| formula | symmetry | system | functional | result |
|---|---|---|---|---|
| Ba₂Bi₂O₅ | P2₁/c, monoclinic | at 1.5 GPa | r2SCANh | calculated minimum direct energy gap 2.958 eV |
| Sc₂Te₂ClBr | Cm, monoclinic | - | r2SCAN+rVV10+SOC | volume per atom 33 Å^3/atom |